Calculated properties

hexagonal Sr6Sn2Si (space group No. 189)
functional: DFT (r2SCAN)
D(E_F): 0.016 per eV per atom

orthorhombic Mg2GaSi (space group No. 38)
functional: DFT (r2SCAN)
avg. Bader charge (Mg): 1.58 e
avg. Bader charge (Ga): -1.36 e
avg. Bader charge (Si): -1.79 e

tetragonal La2YPd9 (space group No. 123)
functional: DFT (r2SCAN)
5d-projected electron count per La site in the occupied bands: 2.2
centroid of the occupied La 5d PDOS (E_F = 0): -2.96 eV
4f-projected electron count per La site in the occupied bands: 0.3
centroid of the occupied La 4f PDOS (E_F = 0): -2.44 eV
4d-projected electron count per Y site in the occupied bands: 1.9
centroid of the occupied Y 4d PDOS (E_F = 0): -2.81 eV

monoclinic Rb3TiBr6 (space group No. 14)
functional: r²SCAN+U+rVV10
Curie temperature: 0.65 K
mean-field critical temperature: 0.84 K
Curie–Weiss θ: 0.84 K
total magnon bandwidth W_mag: 0.78 meV
spin-wave stiffness constant D: 4.3 meV Å²
A_ex: 0.00 pJ/m

orthorhombic Rb2VI5Br (space group No. 42)
functional: r²SCAN+U+rVV10
maximum sphere-projected spin moment: 1.66 μ_B

orthorhombic MgZnRhO4 (space group No. 74)
functional: DFT (r2SCAN)
magnitude of e²qQ/h at the Zn site: 8.65 MHz
highest-frequency Zn NQR line: 2.40 MHz
V_zz at the Rh nucleus: -16.3 ×10²¹ V/m²
EFG asymmetry (Rh): 0.89

BaIrSi2 (space group R-3m)
functional: DFT (r2SCAN)
worst-axis ρ_0λ: 22.6 ×10⁻¹⁶ Ω m²

rhombohedral K3Pm3ZrS8 (space group No. 166)
functional: hybrid DFT (HSE06)
remark: 4f levels left out
calculated band gap E_g: 2.7 eV

monoclinic Tl3YSb2S6 (space group No. 12)
functional: r²SCAN+rVV10
m_h* (8° from a): 0.56 m_e
hole effective mass at 8° from the normal to the ab plane: 1.0 m_e
effective mass of holes in the b direction: 1.1 m_e

rhombohedral SrPaCl6 (space group No. 148)
functional: r²SCAN+rVV10
J_s: 0.048 T

triclinic Sr2FeSbO6 (space group No. 2)
functional: r²SCAN+U shifted to the HSE06 gap
direct absorption onset at α = 1 μm⁻¹: 3.93 eV
calculated absorption onset relative to the band gap: 0.45 eV
direct absorption onset at α = 10 μm⁻¹: 4.13 eV
direct optical absorption coefficient α at λ = 589 nm: 0.00 per μm
ideal PCE at 0.5 μm absorber thickness (direct transitions only): 0.1 %

monoclinic Ag2HfF6 (space group No. 15)
functional: hybrid DFT (HSE06)
calculated band gap E_g: 4.2 eV

tetragonal Ba2TmMoO6 (space group No. 139)
functional: hybrid DFT (HSE06)
remark: 4f levels left out
calculated smallest valence-to-conduction band separation at the same k-point: 1.19 eV

orthorhombic RbPaVO4 (space group No. 74)
functional: r²SCAN+U shifted to the HSE06 gap
static refractive index n(0): 1.96
high-frequency dielectric constant: 3.82
refractive index at 589 nm: 2.03
Δn (long-wavelength limit): 0.138
refractive-index anisotropy at 589 nm: 0.166
direct absorption onset at α = 1 μm⁻¹: 2.75 eV

Cs3KRu2O8 (space group P-3m1)
functional: DFT (r2SCAN)
effective mass of electrons: 20.00 m_e

tetragonal SrAgGaGe2 (space group No. 119)
functional: DFT (r2SCAN)
reflectivity (450 nm): 53 %
reflectivity (550 nm): 55 %
reflectivity (633 nm): 52 %
reflectivity (650 nm): 51 %

monoclinic Na3IrBr6 (space group No. 14)
functional: r²SCAN+rVV10
calculated band gap E_g: 2.0 eV

monoclinic AgMgSn2Te4 (space group No. 10)
functional: r²SCAN+rVV10
cell volume per atom: 28 Å3/atom

tetragonal La3RhTe2 (space group No. 139)
functional: r²SCAN+rVV10
reflectivity (450 nm): 32 %
reflectivity (550 nm): 28 %
reflectivity (633 nm): 27 %
reflectivity (650 nm): 27 %

tetragonal RuBi4I2 (space group No. 87)
functional: r²SCAN+rVV10
average Bader volume per Ru atom: 18.5 Å³
average Bader volume per Bi atom: 31.4 Å³
average Bader volume per I atom: 47.8 Å³

orthorhombic Rh6IrPt5 (space group No. 71)
functional: DFT (r2SCAN)
Rh-4d N(E_F) per eV per Rh atom: 1.62
Ir-5d N(E_F) per eV per Ir atom: 1.40
Pt-5d N(E_F) per eV per Pt atom: 1.21

tetragonal Ba2ZnN2 (space group No. 139)
functional: DFT (r2SCAN)
shear modulus: 24.8 GPa
E-modulus: 65.1 GPa
Poisson's coefficient ν: 0.31
mass per unit volume: 5.43 g/cc
K: 56.9 GPa
universal anisotropy: 1.0

trigonal Sr3LaAl8 (space group No. 156)
functional: DFT (r2SCAN)
imaginary part of the interband dielectric function at 0.5 eV: 88
imaginary part of the interband dielectric function at 0.75 eV: 61
imaginary part of the interband dielectric function at 1 eV: 32
imaginary part of the interband dielectric function at 1.25 eV: 25
imaginary part of the interband dielectric function at 1.5 eV: 24
imaginary part of the interband dielectric function at 2 eV: 19

V12FeSn3 (space group Pmmm)
functional: DFT (r2SCAN)
E_form: -0.1 eV/atom